Computed values

Compound  Symmetry  Functional  Offset of the lowest direct bandgap above the fundamental bandgap (HSE06 hybrid functional with spin–orbit interaction) [eV]  Decrease in the HSE06 bandgap on including SOC [eV]
bismuth magnesium titanate (Bi2MgTiO6)  R3  HSE06 with spin-orbit coupling  0.07  0.36
Pb3Ta2Nb2O13  Cm  HSE06 with spin-orbit coupling  0.01  0.19